When LaAg2Al2 (I4/mmm) is calculated with r2SCAN, the nearest-neighbour spacing d(Al–Al) is 2.57 Å, the closest Ag–Al contact distance is 2.63 Å and the closest La–Al contact distance is 3.45 Å.
When K$_{2}$BeF$_{4}$ (Pnma, #62) is calculated with r2SCAN, the mean Bader charge on potassium atoms is 0.90 e, the mean Bader charge on beryllium atoms is 1.78 e and the mean Bader charge on fluorine atoms is -0.89 e.
We ran r2SCAN on Na$_{6}$BiF$_{12}$ (P$\bar{1}$, #2) and found that its total spin magnetization with SOC is 1.00 μB per formula unit.
We ran r2SCAN on ScNiRuZn (F-43m) and found that its volume is 14.1 Å^3/atom.
When In$_{3}$SbTe$_{2}$ (Immm, #71) is calculated with r²SCAN+rVV10, the partial DOS of In 5s states at E$_{F}$ per eV and In atom is 0.18, the partial DOS of In 5p states at E$_{F}$ per eV and In atom is 0.14, the partial DOS of Sb 5s states at E$_{F}$ per eV and Sb atom is 0.024, the partial DOS of Sb 5p states at E$_{F}$ per eV and Sb atom is 0.23, the partial DOS of Te 5s states at E$_{F}$ per eV and Te atom is 0.016 and the partial DOS of Te 5p states at E$_{F}$ per eV and Te atom is 0.17.
When KLaZnS$_{3}$ (Pnma, #62) is calculated with r2SCAN, the electron occupation of the 3p subshell per potassium atom is 6.0, the mean energy of the filled potassium 3p states measured from the valence band edge is -12.89 eV, the electron occupation of the 5d subshell per lanthanum atom is 1.7, the electron occupation of the 4f subshell per lanthanum atom is 0.2, the mean energy of the filled lanthanum 4f states measured from the valence band edge is -1.15 eV and the electron occupation of the 3d subshell per zinc atom is 10.
When Pd5S2 (C2/c) is calculated with r2SCAN, the average QTAIM atomic volume of Pd is 15.6 Å3 and the average QTAIM atomic volume of S is 14.4 Å3.
When MgGe$_{3}$Br$_{8}$ (R$\bar{3}$m, #166) is calculated with r²SCAN+rVV10, the electron density-of-states effective mass is 0.67 m_e, the effective density of states in the conduction band at 300 K is 1.4e+19 per cm³, the energy difference between the first and second conduction bands is 0.71 eV, the effective hole mass is 2.0 m_e, the hole density-of-states effective mass is 6.8 m_e and the valence-band effective DOS at 300 K is 4.4e+20 per cm³.
We ran r²SCAN+rVV10 on AgS$_{2}$O$_{6}$F$_{2}$ (P$\bar{1}$, #2) and found that its volume is 14.0 Å^3/atom.
We ran r2SCAN on SnB$_{2}$S$_{4}$ (P2$_{1}$/c, #14) and found that its enthalpy of formation is -0.48 eV atom⁻¹.
When SrZnAl (C2/m) is calculated with r2SCAN, the R at λ = 450 nm is 53 %, the R at λ = 550 nm is 62 %, the R at λ = 633 nm is 58 % and the R at λ = 650 nm is 57 %.
When C$_{22}$H$_{30}$N$_{4}$O$_{12}$Zn$_{3}$ (P$\bar{1}$, #2) is calculated with r²SCAN+rVV10, the average QTAIM atomic volume of N is 12.7 Å3, the average QTAIM atomic volume of H is 6.1 Å3, the average QTAIM atomic volume of Zn is 9.9 Å3, the average QTAIM atomic volume of C is 8.8 Å3 and the average QTAIM atomic volume of O is 16.0 Å3.
When Rb$_{2}$NaInAs$_{2}$ (Ibam, #72) is calculated with r²SCAN+rVV10, the electron occupation of the 4p subshell per rubidium atom is 6.0, the mean energy of the filled rubidium 4p states measured from the valence band edge is -11.95 eV, the electron occupation of the 5s subshell per indium atom is 1.1, the mean energy of the filled indium 5s states measured from the valence band edge is -5.38 eV, the electron occupation of the 5p subshell per indium atom is 1.8 and the electron occupation of the 4s subshell per arsenic atom is 1.7.
When ordered Hf$_{0.25}$Zr$_{0.75}$ (P6$_{3}$/mmc, #194) is calculated with r2SCAN, the interband contribution to ε$_{2}$ at 0.5 eV is 29, the interband contribution to ε$_{2}$ at 0.75 eV is 54, the interband contribution to ε$_{2}$ at 1 eV is 42, the interband contribution to ε$_{2}$ at 1.25 eV is 37, the interband contribution to ε$_{2}$ at 1.5 eV is 35 and the interband contribution to ε$_{2}$ at 2 eV is 29.
When TiH2Cl3 (P63/mmc) is calculated with r²SCAN+U+rVV10, the principal component of the electric field gradient at the titanium site is -9.81 ×10²¹ V/m², the η$_{Q}$(Ti) is 0.00, the size of the Ti NMR quadrupolar coupling C$_{Q}$ is 58.6 MHz, the highest zero-field quadrupole resonance frequency of the Ti nuclei is 12.6 MHz, the principal component of the electric field gradient at the hydrogen site is 3.25 ×10²¹ V/m² and the η$_{Q}$(H) is 0.00.
We ran r2SCAN on La5IrAu2N (Cmc21) and found that its electron occupation of the 5d subshell per gold atom is 9.6, its Au 5d-band center vs. E$_{F}$ (occupied states) is -4.87 eV, its electron occupation of the 2p subshell per nitrogen atom is 3.8 and its N 2p-band center vs. E$_{F}$ (occupied states) is -3.14 eV.
We ran r2SCAN on Na$_{3}$Ca$_{3}$ReO$_{8}$ (R$\bar{3}$m, #166) and found that its electron occupation of the 5d subshell per rhenium atom is 3.8, its mean energy of the filled rhenium 5d states measured from the valence band edge is -5.65 eV, its electron occupation of the 2p subshell per oxygen atom is 5.1 and its mean energy of the filled oxygen 2p states measured from the valence band edge is -2.27 eV.
We ran r2SCAN on GdBe$_{3}$As$_{3}$ (R$\bar{3}$, #148) and found that its basal-plane hole effective mass is 0.29 m_e and its hole mass parallel to the c-axis is 0.63 m_e.
When Ca$_{2}$ZnSi (P2$_{1}$/m, #11) is calculated with r2SCAN, the electron occupation of the 3d subshell per zinc atom is 10, the Zn 3d-band center vs. E$_{F}$ (occupied states) is -7.42 eV, the electron occupation of the 3p subshell per silicon atom is 4.4 and the Si 3p-band center vs. E$_{F}$ (occupied states) is -1.84 eV.
When MnFeIrGe (Pmn2$_{1}$, #31) is calculated with r2SCAN, the ħω_p is 2.57 eV, the square root of the mean-square Fermi velocity is 2.51 ×10⁵ m/s, the ρλ is 20.7 ×10⁻¹⁶ Ω m², the lowest free-carrier plasma energy is 2.37 eV, the largest principal plasma frequency is 2.89 eV and the product of bulk resistivity and mean free path (ρ$_{0λ}$) along the optimal axis is 16.7 ×10⁻¹⁶ Ω m².
We ran r2SCAN on NaBa$_{2}$Cu$_{3}$S$_{5}$ (C2/m, #12) and found that its mean Bader charge on sodium atoms is 0.85 e, its mean Bader charge on barium atoms is 1.45 e, its mean Bader charge on copper atoms is 0.43 e and its mean Bader charge on sulfur atoms is -1.01 e.
We ran r2SCAN on Zn$_{3}$Al$_{2}$SeS$_{5}$ (R3, #146) and found that its electron density-of-states effective mass is 0.24 m_e, its effective density of states in the conduction band at 300 K is 2.9e+18 per cm³, its energy difference between the first and second conduction bands is 0.82 eV, its effective hole mass is 1.4 m_e, its hole density-of-states effective mass is 4.1 m_e and its valence-band effective DOS at 300 K is 2.1e+20 per cm³.
We ran r2SCAN on Zn$_{2}$InGa$_{4}$ (Immm, #71) and found that its unscreened Drude plasma energy is 8.87 eV, its unscreened plasma energy (minimum over polarisation directions) is 8.63 eV, its energy of the lowest-lying plasmon is 13.03 eV, its plasmonic quality factor −ε$_{1}$/ε$_{2}$ at 633 nm is 1.6, its solar absorptance at zero transmittance is 14 % and its visible light transmission (VLT) through a 10 nm film is 9 %.
When ZnGa$_{11}$ (P6/mmm, #191) is calculated with r2SCAN, the mean Bader charge on zinc atoms is 0.10 e and the mean Bader charge on gallium atoms is -0.01 e.